| Formula | Symmetry | Theory | Result | measured |
|---|---|---|---|---|
| MgO2 | Pa-3 | r²SCAN | crystal density 3.31 g cm⁻³; signed distance to the hull of all other phases (positive above) 121 meV/atom; E<sub>coh</sub> per atom 4.33 eV per atom | density = 3.3 g/cm³, cohesive energy = 303.6 kcal/mol (single crystal, atomization enthalpy at 298.15 K) |
| V<sub>3</sub>Mn<sub>4</sub>Al | Pmmm, No. 47 | r²SCAN | crystal density 6.12 g cm⁻³; signed distance to the hull of all other phases (positive above) 3 meV/atom; E<sub>coh</sub> per atom 4.10 eV per atom; DOS at the Fermi level 0.35 per eV per atom | - |
| AcAs | Fm-3m, No. 225 | r²SCAN+rVV10 | crystal density 7.59 g cm⁻³; signed distance to the hull of all other phases (positive above) -429 meV/atom; E<sub>coh</sub> per atom 5.23 eV per atom | - |
| Ti<sub>5</sub>Mo<sub>2</sub>Zn<sub>2</sub>C<sub>6</sub> | R3m, No. 160 | r²SCAN | crystal density 6.21 g cm⁻³; signed distance to the hull of all other phases (positive above) 44 meV/atom; E<sub>coh</sub> per atom 6.22 eV per atom; DOS at the Fermi level 0.34 per eV per atom | - |
| Pd2W2Mo3N3 | P3m1 | r²SCAN | crystal density 12.36 g cm⁻³; E<sub>coh</sub> per atom 5.83 eV per atom; DOS at the Fermi level 0.54 per eV per atom | - |
| Sr5Hf2N6 | C2/m | r²SCAN | crystal density 5.81 g cm⁻³; signed distance to the hull of all other phases (positive above) 336 meV/atom; E<sub>coh</sub> per atom 4.85 eV per atom | - |
| La<sub>3</sub>InSe<sub>6</sub> | Cmc2<sub>1</sub>, No. 36 | r²SCAN+rVV10 | crystal density 5.56 g cm⁻³; signed distance to the hull of all other phases (positive above) 27 meV/atom; E<sub>coh</sub> per atom 5.07 eV per atom | - |
| Mg4NbRh4Ga | Cmmm | r²SCAN | crystal density 6.96 g cm⁻³; signed distance to the hull of all other phases (positive above) 22 meV/atom; E<sub>coh</sub> per atom 4.35 eV per atom; DOS at the Fermi level 0.33 per eV per atom | - |
| Sc<sub>3</sub>Hf<sub>2</sub>N<sub>5</sub> | C2/m, No. 12 | r²SCAN | crystal density 8.16 g cm⁻³; signed distance to the hull of all other phases (positive above) -2 meV/atom; E<sub>coh</sub> per atom 7.02 eV per atom; DOS at the Fermi level 0.20 per eV per atom | - |
| NaLiMgSiTe<sub>4</sub> | I-4, No. 82 | r²SCAN+rVV10 | crystal density 3.91 g cm⁻³; signed distance to the hull of all other phases (positive above) 28 meV/atom; E<sub>coh</sub> per atom 3.16 eV per atom | - |
| Pt<sub>5</sub>Ge | P-3m1, No. 164 | r²SCAN+rVV10 | crystal density 19.21 g cm⁻³; E<sub>coh</sub> per atom 5.87 eV per atom; DOS at the Fermi level 0.833 per eV per atom | - |
| Zr<sub>15</sub>Ni<sub>16</sub>Sn<sub>14</sub>Sb<sub>2</sub> | I-42m, No. 121 | r²SCAN | crystal density 7.69 g cm⁻³; signed distance to the hull of all other phases (positive above) 40 meV/atom; E<sub>coh</sub> per atom 5.18 eV per atom; DOS at the Fermi level 0.42 per eV per atom | - |
| KAlGeO4 | P21 | r²SCAN | crystal density 3.18 g cm⁻³; signed distance to the hull of all other phases (positive above) 19 meV/atom; E<sub>coh</sub> per atom 5.27 eV per atom | - |
| Zr3Ta8C7 | P-3m1 | GGA-PBEsol | crystal density 12.52 g cm⁻³; signed distance to the hull of all other phases (positive above) 0 meV/atom; DOS at the Fermi level 0.21 per eV per atom | - |
| TiRe2B4 | Immm | r²SCAN | crystal density 11.85 g cm⁻³; signed distance to the hull of all other phases (positive above) 134 meV/atom; E<sub>coh</sub> per atom 6.91 eV per atom; DOS at the Fermi level 0.28 per eV per atom | - |
| BaSc<sub>3</sub>InN<sub>2</sub> | P4/nmm, No. 129 | r²SCAN | crystal density 4.89 g cm⁻³; signed distance to the hull of all other phases (positive above) 177 meV/atom; E<sub>coh</sub> per atom 5.03 eV per atom; DOS at the Fermi level 0.24 per eV per atom | - |
| Cs10Ge4Te3 | R3m | r²SCAN+rVV10 | crystal density 4.19 g cm⁻³; signed distance to the hull of all other phases (positive above) 35 meV/atom; E<sub>coh</sub> per atom 2.65 eV per atom | - |
| RhTe<sub>2</sub> | C2/m, No. 12 | r²SCAN+rVV10 | crystal density 8.36 g cm⁻³; signed distance to the hull of all other phases (positive above) -44 meV/atom; E<sub>coh</sub> per atom 4.09 eV per atom; DOS at the Fermi level 0.19 per eV per atom | RhTe2 (pyrite, Pa-3): density = 8.89 g/cm³ (polycrystal, X-ray density from lattice parameter) |
| ReO<sub>2</sub>(AsO<sub>4</sub>) | P-1, No. 2 | r²SCAN+rVV10 | crystal density 5.88 g cm⁻³; signed distance to the hull of all other phases (positive above) 17 meV/atom; E<sub>coh</sub> per atom 4.98 eV per atom | - |
| TaNb<sub>2</sub>AuC<sub>2</sub>S | R3m, No. 160 | r²SCAN | crystal density 10.40 g cm⁻³; E<sub>coh</sub> per atom 6.77 eV per atom; DOS at the Fermi level 0.476 per eV per atom | - |
| HfZrGe2O8 | I-4 | GGA-PBEsol | crystal density 7.26 g cm⁻³; signed distance to the hull of all other phases (positive above) 0 meV/atom | - |
| Mg<sub>3</sub>IrO<sub>6</sub> | Ia-3, No. 206 | r²SCAN | crystal density 5.63 g cm⁻³; signed distance to the hull of all other phases (positive above) 40 meV/atom; E<sub>coh</sub> per atom 4.98 eV per atom | - |
| Ca<sub>5</sub>Ge<sub>2</sub>Po<sub>2</sub> | I4<sub>1</sub>/acd, No. 142 | r²SCAN | crystal density 4.82 g cm⁻³; signed distance to the hull of all other phases (positive above) -22 meV/atom; E<sub>coh</sub> per atom 3.66 eV per atom | - |
| wurtzite GaAs | P6<sub>3</sub>mc, No. 186 | SCAN | crystal density 5.29 g cm⁻³ | GaAs (F-43m): density = 5.32 g/cm³ (semi-insulating) |
| MgCu<sub>4</sub>P<sub>2</sub> | P4<sub>2</sub>/mnm, No. 136 | r²SCAN | crystal density 5.97 g cm⁻³; signed distance to the hull of all other phases (positive above) 10 meV/atom; E<sub>coh</sub> per atom 3.70 eV per atom; DOS at the Fermi level 0.14 per eV per atom | - |
| Mg<sub>5</sub>Pt<sub>6</sub>Hg | P4/mmm, No. 123 | r²SCAN | crystal density 13.09 g cm⁻³; signed distance to the hull of all other phases (positive above) 30 meV/atom; E<sub>coh</sub> per atom 4.36 eV per atom; DOS at the Fermi level 0.21 per eV per atom | - |
| VNi | I4<sub>1</sub>/amd, No. 141 | r²SCAN | crystal density 7.61 g cm⁻³; E<sub>coh</sub> per atom 4.77 eV per atom; DOS at the Fermi level 0.703 per eV per atom | - |
| Li<sub>2</sub>CdSnS<sub>4</sub> | P2<sub>1</sub>, No. 4 | r²SCAN+rVV10 | crystal density 3.33 g cm⁻³; E<sub>coh</sub> per atom 3.51 eV per atom | - |
| Nb<sub>2</sub>SnB<sub>2</sub> | Pmmn, No. 59 | r²SCAN | crystal density 7.57 g cm⁻³; signed distance to the hull of all other phases (positive above) 143 meV/atom; E<sub>coh</sub> per atom 6.24 eV per atom; DOS at the Fermi level 0.36 per eV per atom | - |
| Fe<sub>4</sub>GaAs | P-62m, No. 189 | r²SCAN | crystal density 6.45 g cm⁻³; E<sub>coh</sub> per atom 4.02 eV per atom; DOS at the Fermi level 0.406 per eV per atom | - |
| YAgThTe4 | P21/m | r²SCAN+D4 | crystal density 6.40 g cm⁻³ | - |
| Bi<sub>3</sub>SbS<sub>6</sub> | Pmc2<sub>1</sub>, No. 26 | r²SCAN+D4 | crystal density 6.19 g cm⁻³; signed distance to the hull of all other phases (positive above) 4 meV/atom | - |